Relaxed structures from a DFT study of Cr at the coincidence interface of Ru(0001) with Ta-terminated WC-type TaN(0001)

They can include metastable forms and reference structures, such as a clean host or a free molecule. Learned potentials proposed many of the starting structures, and made any amorphous part.

A slab (CrN39Ru96Ta52, net moment 6.6 μB), relaxed in r2SCAN with the first 42 atoms held:
188
Lattice="10.8172 0 0 -5.4086 9.368 0 0 0 34.49" pbc="T T F"
N 2.883 0.714 13.628
N 8.751 2.142 13.628
N 0.848 2.871 13.631
N 4.58 6.51 13.628
N -3.352 7.194 13.631
N 2.492 8.67 13.631
N 5.404 9.367 13.605
N 5.805 1.44 13.663
N 3.747 3.616 13.663
N 6.661 4.31 13.663
N -1.231 5.018 13.668
N 1.672 5.795 13.668
N -0.453 7.921 13.668
Ta 4.495 0.215 15.116
Ta 7.492 1 15.118
Ta -0.374 1.65 15.082
Ta 2.523 2.375 15.118
Ta 5.404 3.122 15.115
Ta 8.376 3.787 15.116
Ta 0.52 4.523 15.118
Ta 3.342 5.363 15.116
Ta 6.198 5.991 15.118
Ta -1.757 6.651 15.118
Ta 1.225 7.56 15.118
Ta 4.16 8.221 15.082
Ta -3.798 8.863 15.082
Ru 4.09 2.314 17.349
Ru 6.762 2.387 17.349
Ru 5.362 4.665 17.349
Ru 2.726 0.024 17.378
Ru 1.235 2.34 17.374
Ru 9.427 2.351 17.378
Ru 2.607 4.584 17.386
Ru -2.748 4.813 17.386
Ru 4.06 6.991 17.378
Ru -4.005 7.124 17.374
Ru 0.128 9.337 17.386
Ru 2.757 9.27 17.374
Ru 5.404 9.367 17.368
Ru -0.106 4.707 17.526
Ru 1.378 6.925 17.526
Ru -1.285 7.102 17.526
Ta 4.573 0.239 6.505
Ta 7.483 0.96 6.504
Ta -0.42 1.682 6.5
Ta 2.493 2.402 6.504
Ta 5.405 3.122 6.507
Ta 8.317 3.843 6.505
Ta 0.412 4.564 6.506
Ta 3.324 5.283 6.505
Ta 6.237 6.003 6.504
Ta -1.667 6.724 6.506
Ta 1.243 7.445 6.506
Ta 4.156 8.165 6.5
Ta -3.747 8.886 6.5
N 10.813 -0.001 7.963
N 2.909 0.721 7.968
N 5.819 1.441 7.972
N 8.732 2.162 7.968
N 0.829 2.884 7.968
N 3.741 3.603 7.972
N 6.653 4.322 7.972
N -1.252 5.043 7.972
N 1.66 5.765 7.972
N 4.573 6.484 7.968
N -3.332 7.203 7.968
N -0.421 7.926 7.972
N 2.49 8.647 7.968
Ta 4.571 0.239 9.365
Ta 7.483 0.96 9.362
Ta -0.419 1.681 9.356
Ta 2.493 2.403 9.362
Ta 5.404 3.122 9.367
Ta 8.318 3.841 9.365
Ta 0.413 4.564 9.366
Ta 3.325 5.285 9.365
Ta 6.238 6.003 9.362
Ta -1.668 6.723 9.366
Ta 1.242 7.446 9.366
Ta 4.155 8.167 9.356
Ta -3.748 8.886 9.356
N 10.813 -0.001 10.786
N 2.908 0.721 10.797
N 5.816 1.44 10.806
N 8.732 2.16 10.797
N 0.832 2.886 10.798
N 3.742 3.606 10.806
N 6.655 4.32 10.806
N -1.249 5.042 10.807
N 1.66 5.768 10.807
N 4.574 6.484 10.797
N -3.33 7.2 10.798
N -0.424 7.924 10.807
N 2.486 8.648 10.798
Ta 4.564 0.237 12.241
Ta 7.479 0.96 12.236
Ta -0.416 1.681 12.221
Ta 2.495 2.406 12.236
Ta 5.404 3.122 12.245
Ta 8.323 3.837 12.241
Ta 0.42 4.567 12.245
Ta 3.326 5.293 12.241
Ta 6.24 6 12.236
Ta -1.669 6.717 12.245
Ta 1.237 7.451 12.246
Ta 4.154 8.169 12.221
Ta -3.75 8.883 12.221
Ru 1.349 0.782 19.5
Ru 4.093 0.776 19.527
Ru 6.78 0.801 19.534
Ru 9.456 0.783 19.5
Ru -0.029 3.122 19.549
Ru 2.703 3.092 19.538
Ru 5.403 3.124 19.515
Ru 8.09 3.163 19.526
Ru 4.025 5.43 19.524
Ru 6.726 5.475 19.536
Ru -2.699 7.829 19.548
Ru 2.712 7.787 19.547
Ru 5.403 7.803 19.501
Ru 1.34 5.42 19.598
Ru -1.394 5.492 19.596
Ru 0.035 7.824 19.597
Ru 2.702 0.01 21.642
Ru 8.117 0.001 21.637
Ru 1.343 2.333 21.641
Ru 4.056 2.337 21.641
Ru 6.755 2.348 21.642
Ru 9.448 2.339 21.639
Ru 5.397 4.68 21.642
Ru 4.058 7.018 21.638
Ru 6.75 7.034 21.637
Ru 5.402 9.367 21.618
Ru 5.415 0.016 21.654
Ru -0.017 4.676 21.678
Ru 2.705 4.663 21.654
Ru 8.086 4.686 21.653
Ru -1.358 7.041 21.678
Ru 1.358 7.018 21.675
Ru 1.342 0.778 23.793
Ru 4.051 0.781 23.812
Ru 6.759 0.782 23.802
Ru 9.461 0.78 23.795
Ru -0.01 3.118 23.803
Ru 2.697 3.118 23.813
Ru 5.4 3.123 23.803
Ru 8.107 3.127 23.805
Ru -1.364 5.465 23.806
Ru 1.346 5.462 23.808
Ru 4.047 5.466 23.799
Ru 6.751 5.469 23.807
Ru -2.716 7.809 23.803
Ru -0.005 7.811 23.807
Ru 2.703 7.809 23.799
Ru 5.398 7.81 23.795
Ru 2.689 0.001 25.933
Ru 5.407 0.002 25.934
Ru 1.339 2.336 25.932
Ru 4.049 2.344 25.949
Ru 6.756 2.338 25.932
Ru 9.455 2.339 25.94
Ru -0.007 4.682 25.944
Ru 2.7 4.689 25.933
Ru 5.399 4.688 25.932
Ru 8.102 4.682 25.941
Ru -1.362 7.029 25.944
Ru 1.346 7.027 25.944
Ru 4.05 7.032 25.948
Ru 6.751 7.029 25.939
Ru 2.703 9.364 25.946
Ru 5.395 9.365 25.948
Ru 4.048 0.711 28.013
Ru 1.34 0.779 27.992
Ru 6.758 0.778 27.995
Ru 9.456 0.783 27.991
Ru 0.006 3.125 27.987
Ru 8.086 3.124 27.99
Ru 2.631 3.159 28.016
Ru 5.468 3.161 28.014
Ru 1.35 5.449 27.988
Ru 6.747 5.45 27.991
Ru -1.362 5.466 27.978
Ru 4.05 5.47 27.994
Ru -2.701 7.822 27.987
Ru -0.015 7.821 27.988
Ru 2.696 7.805 27.99
Ru 5.403 7.804 27.992
Cr 4.053 2.351 29.956

A slab (CrN39Ru96Ta52, net moment 1 μB), relaxed in r2SCAN with the first 42 atoms held:
188
Lattice="10.8172 0 0 -5.4086 9.368 0 0 0 34.49" pbc="T T F"
N 2.883 0.714 13.628
N 8.751 2.142 13.628
N 0.848 2.871 13.631
N 4.58 6.51 13.628
N -3.352 7.194 13.631
N 2.492 8.67 13.631
N 5.404 9.367 13.605
N 5.805 1.44 13.663
N 3.747 3.616 13.663
N 6.661 4.31 13.663
N -1.231 5.018 13.668
N 1.672 5.795 13.668
N -0.453 7.921 13.668
Ta 4.495 0.215 15.116
Ta 7.492 1 15.118
Ta -0.374 1.65 15.082
Ta 2.523 2.375 15.118
Ta 5.404 3.122 15.115
Ta 8.376 3.787 15.116
Ta 0.52 4.523 15.118
Ta 3.342 5.363 15.116
Ta 6.198 5.991 15.118
Ta -1.757 6.651 15.118
Ta 1.225 7.56 15.118
Ta 4.16 8.221 15.082
Ta -3.798 8.863 15.082
Ru 4.09 2.314 17.349
Ru 6.762 2.387 17.349
Ru 5.362 4.665 17.349
Ru 2.726 0.024 17.378
Ru 1.235 2.34 17.374
Ru 9.427 2.351 17.378
Ru 2.607 4.584 17.386
Ru -2.748 4.813 17.386
Ru 4.06 6.991 17.378
Ru -4.005 7.124 17.374
Ru 0.128 9.337 17.386
Ru 2.757 9.27 17.374
Ru 5.404 9.367 17.368
Ru -0.106 4.707 17.526
Ru 1.378 6.925 17.526
Ru -1.285 7.102 17.526
Cr -0.419 7.925 4.369
Ta 4.566 0.257 6.511
Ta 7.473 0.95 6.494
Ta -0.421 1.681 6.498
Ta 2.486 2.413 6.502
Ta 5.4 3.127 6.507
Ta 8.311 3.831 6.503
Ta 0.408 4.578 6.496
Ta 3.331 5.284 6.506
Ta 6.234 5.997 6.504
Ta -1.679 6.71 6.512
Ta 1.261 7.441 6.512
Ta 4.168 8.166 6.498
Ta -3.734 8.883 6.49
N 2.898 0.728 7.968
N 5.824 1.45 7.972
N 8.73 2.159 7.958
N 0.828 2.887 7.958
N 3.74 3.607 7.97
N 6.65 4.318 7.97
N -1.253 5.03 7.971
N 1.666 5.757 7.973
N 4.577 6.483 7.967
N -3.341 7.203 7.969
N -0.421 7.926 7.967
N 2.502 8.652 7.967
N 5.408 9.367 7.953
Ta 4.571 0.24 9.367
Ta 7.484 0.96 9.361
Ta -0.419 1.681 9.353
Ta 2.492 2.404 9.363
Ta 5.404 3.122 9.37
Ta 8.317 3.84 9.366
Ta 0.413 4.564 9.365
Ta 3.325 5.286 9.368
Ta 6.238 6.003 9.365
Ta -1.668 6.723 9.368
Ta 1.243 7.446 9.368
Ta 4.157 8.167 9.356
Ta -3.748 8.887 9.355
N 10.814 0 10.784
N 2.908 0.722 10.797
N 5.817 1.44 10.807
N 8.732 2.159 10.795
N 0.831 2.887 10.796
N 3.742 3.606 10.808
N 6.655 4.319 10.808
N -1.249 5.041 10.806
N 1.66 5.768 10.807
N 4.574 6.484 10.798
N -3.33 7.2 10.798
N -0.423 7.924 10.805
N 2.488 8.648 10.797
Ta 4.564 0.237 12.241
Ta 7.479 0.96 12.236
Ta -0.416 1.681 12.22
Ta 2.495 2.407 12.236
Ta 5.404 3.122 12.246
Ta 8.323 3.836 12.241
Ta 0.419 4.567 12.245
Ta 3.326 5.293 12.242
Ta 6.24 6 12.237
Ta -1.669 6.717 12.245
Ta 1.237 7.451 12.245
Ta 4.155 8.17 12.221
Ta -3.75 8.884 12.221
Ru 1.349 0.782 19.501
Ru 4.093 0.776 19.525
Ru 6.779 0.801 19.535
Ru 9.456 0.782 19.501
Ru -0.031 3.121 19.549
Ru 2.703 3.091 19.536
Ru 5.402 3.123 19.513
Ru 8.089 3.162 19.525
Ru 4.024 5.43 19.525
Ru 6.725 5.476 19.535
Ru -2.7 7.829 19.548
Ru 2.711 7.787 19.548
Ru 5.402 7.803 19.501
Ru 1.34 5.42 19.597
Ru -1.394 5.492 19.597
Ru 0.035 7.823 19.597
Ru 2.7 0.01 21.641
Ru 8.115 0.001 21.64
Ru 10.81 -0.001 21.621
Ru 1.341 2.333 21.64
Ru 4.054 2.337 21.641
Ru 6.754 2.348 21.641
Ru 9.447 2.339 21.641
Ru 5.395 4.681 21.641
Ru 4.057 7.017 21.64
Ru 6.749 7.034 21.64
Ru 5.415 0.015 21.653
Ru -0.019 4.677 21.678
Ru 2.705 4.664 21.653
Ru 8.086 4.687 21.653
Ru -1.358 7.04 21.678
Ru 1.357 7.018 21.677
Ru 1.341 0.779 23.798
Ru 4.05 0.781 23.805
Ru 6.756 0.783 23.807
Ru 9.459 0.781 23.799
Ru -0.011 3.118 23.802
Ru 2.695 3.119 23.807
Ru 5.399 3.124 23.796
Ru 8.104 3.126 23.805
Ru -1.366 5.465 23.806
Ru 1.345 5.461 23.807
Ru 4.045 5.465 23.805
Ru 6.748 5.468 23.806
Ru -2.717 7.811 23.802
Ru -0.006 7.812 23.807
Ru 2.7 7.809 23.802
Ru 5.398 7.81 23.798
Ru 2.694 0.002 25.942
Ru 5.398 0.002 25.942
Ru 8.105 0 25.941
Ru 10.807 0 25.942
Ru 1.34 2.341 25.941
Ru 4.047 2.344 25.942
Ru 6.748 2.343 25.942
Ru 9.454 2.341 25.942
Ru -0.011 4.683 25.945
Ru 2.696 4.684 25.942
Ru 5.399 4.683 25.942
Ru 8.101 4.683 25.942
Ru -1.364 7.028 25.945
Ru 1.344 7.026 25.945
Ru 4.048 7.027 25.942
Ru 6.75 7.029 25.941
Ru 1.343 0.783 27.987
Ru 4.049 0.785 27.988
Ru 6.75 0.781 27.989
Ru 9.455 0.781 27.987
Ru -0.012 3.124 27.986
Ru 2.694 3.125 27.989
Ru 5.399 3.124 27.99
Ru 8.099 3.123 27.988
Ru -1.364 5.466 27.986
Ru 1.343 5.463 27.986
Ru 4.049 5.463 27.988
Ru 6.753 5.465 27.989
Ru -2.713 7.809 27.986
Ru -0.008 7.809 27.986
Ru 2.695 7.806 27.986
Ru 5.4 7.806 27.987
